tetragonal Sc2InAlN4 [#99], (110)-oriented surface, d_slab = 6.7 Å by HISS → ionization potential (IP) 4.51 eV